tetragonal NbHf4C2N3 in #107, neutral Nb vacancy defect (Vac_Nb), supercell size: 50 atoms, reference: pure elements by PBEsol (remark: doubtful) → formation energy 4.7 eV
trigonal cobalt(II) fluorosulfate (CoS2O6F2) in #147 by r2SCAN+rVV10 → lattice constant a 4.943 Å, density 3.030 g/cm³, mean distance to the nearest neighbour 1.524 Å
MgSc4Ag in P4/mmm, (110) surface, 9.2 Å film by PET-OMat-S (machine-learned potential) → surface energy 1.0 J/m²
trigonal TiHf2Se6 in #162, free-standing 2D crystal, 1 monolayer by MS1 → ionization potential 5.5 eV
trigonal MgKSbCl6 in #149, (11-20)-oriented surface, 10.0 Å thin film by PBEsol → surface energy 0.2 J/m²
monoclinic Zr7CN6 in #12, neutral Zr vacancy defect (Vac_Zr) (site 3 of 4), cell size N_atoms = 42 by GAM → density of states within about 0.4 eV of the Fermi level 0.289 states/eV per atom
orthorhombic Hf3CP in #63, B on the C site (B_C), 1/6 substitution by r2SCAN → substitution energy 1.0 eV
orthorhombic NiPt5Ge4 in #38, (010)-oriented surface, 6.9 Å thin film by HISS (remark: doubtful) → density of states within about 0.2 eV of the Fermi level 0.303 states/eV per atom
monoclinic LuY3LaP5 in #8 by PBEsol → formation energy -1.6 eV per atom
tetragonal CdCsAs in #129, (100)-oriented surface, 13.8 Å thin film by PET-OMAD-S (machine-learned potential) → surface energy 0.4 J/m²
LuYO4, (010) film, about 7 Å thick (on the ordered crystal's own axes) by rev-vdW-DF2 → calculated band gap 2.5 eV
trigonal Si3GeSn2 in #156, neutral Si antisite on the Sn site (Si_Sn) (site 4 of 4), cell size N_atoms = 36 by LDA → density of states within about 0.4 eV of the Fermi level 0.182 states/eV per atom
tetragonal Al2Mn2YC in #123, neutral Al vacancy defect (Vac_Al), supercell size: 24 atoms, reference: pure elements by PET-OMat-S (machine-learned potential) → formation energy 1.8 eV
MgAuP in P3m1, (11-20) surface, 8.2 Å film by PBEsol → surface energy 0.7 J/m²
hexagonal HgP2 in #194, Ag on the Hg site (Ag_Hg), 12.5% Ag-doped by PBEsol → density of states within about 0.4 eV of the Fermi level 0.208 states/eV per atom
trigonal Al2ZnNi2 in #164, (0001)-oriented surface, 14.6 Å thin film by MS-PBEl (remark: doubtful: it includes the strain energy of another functional's geometry) → surface energy 1.7 J/m²
monoclinic NbTi2C in #12, (010)-oriented surface, 10.6 Å thin film by PBEsol → work function 3.4 eV
tetragonal InZn4Ba2Ge3 in #115, neutral Ge vacancy defect (Vac_Ge) (4-fold site), supercell size: 30 atoms, reference: pure elements by PET-OMat-S (machine-learned potential) → formation energy 0.9 eV
CdGa4Sb4S in R3m, (11-20) surface, 4.3 Å film by PBEsol → electron affinity 3.8 eV
tetragonal Ta2CaBaO6 in #123, neutral Ca vacancy defect (Vac_Ca), supercell size: 40 atoms, reference: pure elements by rev-vdW-DF2 (remark: doubtful: it includes the strain energy of another functional's geometry) → formation energy 1.0 eV
orthorhombic Ni10ScLa in #47, neutral interstitial B atom (B_i), supercell size: 24 atoms, reference: pure elements by MACE-MPA-0 (machine-learned potential) → formation energy 0.4 eV
In3S4 in I41/amd, Bi substituting for In (4-fold site), 1 in 12 by MACE-MPA-0 (machine-learned potential) → substitution energy 0.9 eV
kesterite Cu2ZnSnSe4 in I-4, Te substituting for Cu (site 1 of 2), 1 in 8 by HSE06 (remark: doubtful: it includes the strain energy of another functional's geometry) → substitution energy 2.9 eV
tetragonal Cu3Ag7 in #99 by PET-OMAD-S (machine-learned potential) → formation energy 0.0 eV per atom